Calculations on a Ga atom (bonded to 4 O at 1.80 to 1.89 Å) (the lower in coupling of 2 such) in reduced-density amorphous InGaZnO4 (ρ = 4.75 g cm⁻³) (pristine, quenched model 8) with LAK on r2SCAN geometries (remark: such values missed their lab check; a learned potential made the glass) yield a C_Q(⁷¹Ga) of 19.7 MHz.

With transition-state theory on HSE06-D3(BJ)//r2SCAN+rVV10, we obtain for the reaction O-H* + SiMe3(NMe2) → O-SiMe2(NMe2)* + CH4 (first ligand exchange) on hydroxylated α-cristobalite SiO2(101) with 4.9 single silanols per nm² (1.63 nm² surface cell) (remark: r2SCAN+rVV10 missed its lab check on barriers; a higher saddle may lie on the way) a base-10 logarithm of the rate constant (s⁻¹) at 100 °C, with the adsorbed state as the initial state of -16.3, a base-10 logarithm of the rate constant (s⁻¹) at 200 °C, with the adsorbed state as the initial state of -10.2, a base-10 logarithm of the rate constant (s⁻¹) at 300 °C, with the adsorbed state as the initial state of -6.3 and a base-10 logarithm of the rate constant (s⁻¹) at 400 °C, with the adsorbed state as the initial state of -3.5.

Calculations on an N atom (bonded to H and 2 C, and to Si of the surface) of intact adsorbed HNMe2 on dimerized Si(100) (2×1) with a monolayer of F, one on each dimer atom (at a coverage of 0.85/nm²) with PBEsol ΔSCF on r2SCAN+rVV10 geometries (remark: not checked against measurements) yield a core-level N 1s binding-energy shift (relative to N bonded to H and 2 C in gaseous HNMe2) of 1.41 eV.

With harmonic transition-state theory on r2SCAN+rVV10//rev-vdW-DF2, we obtain for the surface reaction CH3CH2OH(ad) → CH3CH2O(ad) + H(ad) on ethylbenzene-modified Ru(0001) (1.3 molecules nm⁻²) (1.59 nm² cell, PhEt: ethylbenzene) (remark: the same calculation in rev-vdW-DF2 missed its lab check on clean surfaces' barriers; any barrier to entering the layer is left out) a log₁₀ of the reaction probability per gas-surface collision at 300 °C, without blocking by the layer of -1.0.

With r2SCAN+rVV10, we obtain for an m-HfO2 (010) slab in vacuum (P21/c, 7 cation layers) (bare surfaces) (remark: not checked against measurements; the k-mesh can miss a band edge) an ionization energy averaged over both surfaces of 8.34 eV, an E_vac − E_CBM averaged over both faces of 3.99 eV and a computed band gap E_g (counting any surface states) of 4.35 eV.

With LAK on r2SCAN geometries, we obtain for an O atom (bonded to 3 In and 1 Ga at 2.02 to 2.22 Å) in a-InGaZnO (In:Ga:Zn = 3:1:2) (pristine, quenched model 3) (remark: such values missed their lab check; a learned potential made the glass) a ¹⁷O NMR quadrupolar coupling parameter C_Q of -1.59 MHz.